First-principles data

La3ZnN in R-3c, (11-20) surface, 3.5 Å film by r²SCAN+D3(BJ) (remark: doubtful: it includes the strain energy of another functional's geometry) → specific surface energy 1.10 J/m^2
LaRhAsO in P4/nmm, (100) surface, 8.2 Å film by AM05 (remark: doubtful: it includes the strain energy of another functional's geometry) → specific surface energy 1.10 J/m^2
monoclinic Ag₈Au₃ in C2/m, (100) surface, 13.1 Å slab by r2SCAN meta-GGA → specific surface energy 1.10 J/m^2
CuInTe2 in Pmn21, (100) surface, 8.8 Å film by DFT (PBEsol) → specific surface energy 0.32 J/m^2
tetragonal MoSrF₆ in I4/m, (110) surface, 13.0 Å slab by r2SCAN meta-GGA (remark: doubtful: it includes the strain energy of another functional's geometry) → specific surface energy 0.16 J/m^2
tetragonal NbSrO₃ in I4/mcm, (100) surface, 5.7 Å slab by DFT (PBEsol) → specific surface energy 1.33 J/m^2
tetragonal BiAgSr in P4/nmm, (001) surface, 7.5 Å slab by r²SCAN+D3(BJ) (remark: doubtful: it includes the strain energy of another functional's geometry) → specific surface energy 0.48 J/m^2
monoclinic SnCd₃K₂P₄ in Cm, (010) surface, 4.3 Å slab by r2SCAN meta-GGA → specific surface energy 0.50 J/m^2
tetragonal GaFe₄Hf₅ in P4/mmm, (101) surface, 9.2 Å slab by DFT (PBEsol) (remark: doubtful) → specific surface energy 2.59 J/m^2
hexagonal AlTi₂ in P6̄2m, (101̄0) surface, 4.3 Å slab by MEAM (force field) → specific surface energy 1.90 J/m^2
monoclinic Bi₂AgSe₃Cl in P2₁/m, (010) surface, 10.2 Å slab by MS1 (remark: doubtful: it includes the strain energy of another functional's geometry) → specific surface energy 0.33 J/m^2
tetragonal Pd₂HfSi₂ in I4/mmm, (100) surface, 7.8 Å slab by vdW-DF3-opt1 (remark: doubtful: it includes the strain energy of another functional's geometry) → specific surface energy 1.96 J/m^2
tetragonal Cu₂NiTi in P4/nmm, (100) surface, 9.2 Å slab by TM (remark: doubtful: it includes the strain energy of another functional's geometry) → specific surface energy 2.65 J/m^2
tetragonal Al₂PSb in I4̄2d, (110) surface, 10.3 Å slab by HSE06 hybrid DFT → specific surface energy 0.77 J/m^2
cubic AgAuYCa in F4̄3m, (110) surface, 5.0 Å slab by PET-OMat-S (machine-learned potential) → specific surface energy 0.60 J/m^2
tetragonal Ga₃CuIr₄ in I4/mmm, (100) surface, 10.6 Å slab by DFT (PBEsol) → specific surface energy 1.93 J/m^2
NaHS in R3m, (11-20) surface, 11.1 Å film by r2SCAN meta-GGA → specific surface energy 0.30 J/m^2
B11 AuTi, (100) surface, 6.6 Å slab by r²SCAN+SOC → specific surface energy 2.04 J/m^2
RaO in P63/mmc, (11-20) surface, 7.8 Å film by HSE06 hybrid DFT → specific surface energy 0.35 J/m^2
tetragonal VNbTi in P4/nmm, (110) surface, 8.9 Å slab by r2SCAN meta-GGA → specific surface energy 2.18 J/m^2
orthorhombic PdTa₄ in Fmmm, (010) surface, 4.5 Å slab by r2SCAN meta-GGA → specific surface energy 2.41 J/m^2
trigonal Cu₄NaS₄ in P3̄m1, (112̄0) surface, 5.6 Å slab by DFT (PBEsol) → specific surface energy 0.49 J/m^2
tetragonal Ga₄P₃Sb in I4̄2m, (100) surface, 8.4 Å slab by optPBE-vdW (remark: doubtful: it includes the strain energy of another functional's geometry) → specific surface energy 1.01 J/m^2
rhombohedral Ti₄C₃O in R3̄m, (112̄0) surface, 7.6 Å slab by DFT (PBEsol) → specific surface energy 3.31 J/m^2